r2SCAN+rVV10 run on an NbOI2-type monolayer of NbOI2, at -1% biaxial strain, uniform polarization reversal at fixed lattice (remark: not checked against measurements) finished: polarization reversal barrier = 0.70 meV per 8-atom cell